formula, symmetry, case, functional, remark, result
"hydroxylated α-cristobalite SiO2(101) (single silanols, 4.9 OH/nm²)", -, "Hf atom (in a molecule with no bond to the surface; bonded to 2 Cl and 10 C) of intact adsorbed HfCp2Cl2, coverage 0.61 per nm²", r2SCAN+rVV10, -, distance from Hf to its nearest bonded Cl neighbour 2.39 angstrom; max. Hf-Cl bond distance 2.44 angstrom; distance from Hf to its nearest bonded C neighbour 2.47 angstrom; max. Hf-C bond distance 2.54 angstrom; z − z(top heavy atom of the adsorbate-free surface) 3.1 angstrom
beta-Ga2O3, C2/m, "Os on Ga's site, charge +1, spin 1, on the Ga site with 6 O at a mean 2.00 Å, about Cs symmetry, nucleus: Ga with 6 O at 1.91 to 2.16 Å, 3.14 Å from the atom with the most spin, mean of 2 alike", DD-PBE0 on HSE06 geometries, the isotropic part lacks core polarization, ⁶⁹Ga isotropic hyperfine coupling 40.1 MHz; Ga-69 dipolar hyperfine constant A_dip (A∥ = A_iso + 2A_dip) 1.46 MHz
"amorphous mixed oxide of indium, gallium and zinc in the atomic proportions 1:1:2", -, "Ga atom (bonded to 4 O; 3.59 Å from the defect) at interstitial H (charge -1; as H on metal; nearest metals Ga at 1.6 Å, In at 2.2 Å, Zn at 2.6 Å, Zn at 2.7 Å and Ga at 3.6 Å)", HSE06 on r2SCAN geometries, such values missed their lab check; a learned potential made the glass; usually not the lowest form at this charge; includes a lasting rearrangement of the glass, ⁷¹Ga quadrupole coupling constant (C_Q) -11.2 MHz
the reaction CH3C(CH2)(CH3)N* → CH3C(CH2)CH3* + N* on Si-terminated Mo3Si(110) precovered with 14.8 N per nm², -, 1.35 nm² cell, harmonic transition-state theory on rev-vdW-DF2, "this method missed its lab check on clean surfaces' barriers; the surface itself rearranges; the layer rearranges into a lower form than its reference; the layer has a lower arrangement that the search missed; counts from the reactant's rearranged layer; the top may be too high, as its layer is in a higher form than the reactant's; may include a further rebuilding of the surface; no saddle, and the path may rise further", "log10 of the rate constant of the forward reaction in s⁻¹ at 200 °C -4.4; log10 of the rate constant of the forward reaction in s⁻¹ at 300 °C -1.2; log10 of the rate constant of the forward reaction in s⁻¹ at 400 °C 1.1; log₁₀(k_−1/s⁻¹), reverse step, per site with θ = 1 for each reacting adsorbate, T = 300 °C 11.0"
gas-phase oxidative addition of GeH4 to Pt(CH3)2(CO)2 to form PtH(GeH3)(CH3)2(CO)2, -, -, transition-state theory with Eckart tunneling on ωB97M-V//ωB97X-D3(BJ), this method missed its lab check on rates; may be far slower at low pressure, "log10 rate constant (cm3 molecule-1 s-1, 100 °C, high-P limit) -25.9; log10 rate constant (cm3 molecule-1 s-1, 200 °C, high-P limit) -23.3; log10 rate constant (cm3 molecule-1 s-1, 300 °C, high-P limit) -21.6; log10 rate constant (cm3 molecule-1 s-1, 400 °C, high-P limit) -20.4"
a-Ta2O5 with OH coverage of 4.7 nm⁻², -, "C atom (in C6H17HfN2O; bonded to 3 H and N; one of 2 alike) of the adsorbed product of the step O-Hf(NEtMe)3* + H2O → O-Hf(NEtMe)2(OH)* + HNEtMe (earlier: Hf(NEtMe)4 binds at O-H and loses NEtMe as HNEtMe), coverage 0.79 per nm²", r2SCAN ΔSCF on r2SCAN+rVV10 geometries, "its lab check passed, but had no case like this; one small patch, and a learned potential made the glass; the surface is metastable, as it has a lower form; the product may have lower forms", "C 1s binding energy (referenced to the vacuum level of the adsorbate-free surface, calibrated to one measured line) 290.05 eV"
"Al-doped CdTe (F-43m, 9.0×10²⁰ cm⁻³, 6.25% of Cd sites substituted)", -, "periodic array of neutral dopants, at the undoped r2SCAN+rVV10 lattice, no spin-orbit coupling", r2SCAN, not checked against measurements, "scattering potential of the dopant for conduction electrons (product of cell volume and r.m.s. matrix element, wave vector change 0.96 Å⁻¹, 1.06 eV from the band edge) 37 eV Å³"
"Cl-substituted TiO2-terminated tetragonal SrTiO3(001), initially bare, with 2.5 O per nm² each swapped for 2 Cl", -, "removal of one surface atom as SrCl2(g), 1.21 nm² cell", RPBE//r2SCAN+rVV10, not checked against measurements; an upper bound, "removal energy of the most easily removed site found, with surface species providing any ligands 3.56 eV"
β-Si3N4, P63/m, "Rh on Si's site, charge 0, spin 1/2, about Cs symmetry, nucleus: N with 2 Si at 1.73 Å and 1 Rh at 2.00 Å, 2.0 Å from the atom with the most spin", PBEsol on HSE06 geometries, -, ¹⁴N isotropic hyperfine coupling constant 1.16 MHz; ¹⁴N anisotropic hyperfine constant b (A∥ = a + 2b) 4.10 MHz; ¹⁴N nuclear quadrupole coupling constant -2.91 MHz; site spin magnetisation (Voronoi-cell integration) 0.078 electrons
CdI2-type hafnium disulphide, -, "Bi at the S position, with the pure elements as reservoirs", HSE06, not checked against measurements, charge-state -1 formation energy (E_F at the VB maximum) 5.28 eV
a shorted capacitor of polar (Pca21) ZrO2 (001) between W(110) electrodes, -, "8 cation planes thick, bcc W strained to fit the film, abrupt single-domain model, polarization counted from cubic fluorite, with 1/2 H added for each outermost cation at its top interface", r2SCAN+rVV10, not checked against measurements, "Φ_Bn(P↑) − Φ_Bn(P↓), averaged over both interfaces -0.09 eV; E_up − E_down per unit area -0.11 J/m^2; top-electrode voltage at which both polarization states are equally stable (to first order) 0.09 V"
aluminum, Fm-3m, Co at a substitutional site, PBEsol on r2SCAN geometries, not checked against measurements, solution energy of Co relative to bulk Co -0.62 eV
Si2N2O layer on the (001) surface of silicon, -, "N vacancy (charge 0; spin moment 1 μB; 2.7 Å into the amorphous Si2N2O from the interface; nearest its centre are O at 0.7 Å, Si at 1.9 Å and Si at 2.1 Å) in a stack", PBEsol on HSE06 geometries, atoms' shifts narrowly missed their lab check; one small model of the interface; atoms move off their sites, "defect-induced O 1s BE shift in the initial-state approximation (one atom, 0.7 Å from the defect center) 0.28 eV; defect-induced Si 2p BE shift in the initial-state approximation (one atom, 1.9 Å from the defect center) 0.14 eV; defect-induced Si 2p BE shift in the initial-state approximation (one atom, 2.1 Å from the defect center) 0.06 eV; defect-induced Si 2p BE shift in the initial-state approximation (one atom, 2.3 Å from the defect center) -0.54 eV; initial-state N 1s core-electron binding energy shift (ΔCEBE) induced by the defect on one atom lying 2.7 Å from its centre, the lower in value of 2 classes at that radius 0.12 eV; initial-state N 1s BE shift due to the defect for the atom with the higher of 2 distinct values 2.7 Å from its center 0.38 eV"
anatase TiO2 (I41/amd) with F at 3.12% of the O positions and a dopant density of 1.8 × 10²¹ /cm³, -, "periodic array of neutral dopants, at the undoped r2SCAN lattice", r2SCAN, the same calculation in HSE06 missed its lab check, "SOC-induced change in the optical effective mass (undoped host, rigid-band approximation, same electron concentration) 0.0 %"
hexagonal lanthana, P-3m1, "Hf at the La position neighboring an O interstitial, charge +2, spin 1/2, about C1 symmetry, nucleus: Hf with 6 O at 2.05 to 2.27 Å, part of the defect, 3.2 Å from the atom with the most spin", r2SCAN on HSE06 geometries, -, site spin magnetisation (Voronoi-cell integration) -0.010 electrons
zinc-blende GaP, F-43m, "S on P's site next to interstitial H, in its lowest form at each charge", HSE06, the pair may not be bound; not checked against measurements, "V_rel (q = +2, E_F = VBM) 14.9 Å3; relaxation volume at charge +2, Fermi level at the bottom of the conduction band 8.6 Å3; minimum dE_f/dε over defect orientations for biaxial tensile strain in the (001) plane, q = +2, E_F at the VBM -94 meV/%; (dE_f/dε_∥)_max over orientations, (001) biaxial strain, tension positive, q = +2, E_F = E_VBM -93 meV/%; strain derivative of the defect formation energy for uniaxial stress along [110] (tensile strain positive), charge state +2, E_F at the VBM, minimum over defect orientations -64 meV/%; upper limit over orientations of the formation energy vs. tensile strain slope, uniaxial stress along [110], charge +2, Fermi energy at the valence band edge -27 meV/%"